{"formula": "TiN(111) with a complete NH monolayer at the would-be N positions", "case": "Al atom (bonded to 2 C and Cl, and to N of the surface) of intact adsorbed AlMe2Cl, θ = 1.08 nm⁻²", "xc": "r2SCAN+rVV10", "remark": "an idealized termination; a bond of the surface opens", "bond length Al-C [Å]": 1.99, "bond length Al-Cl [Å]": 2.25, "bond length Al-N (to the surface) [Å]": 1.93, "height above the adsorbate-free surface's top heavy atom [Å]": 2.0}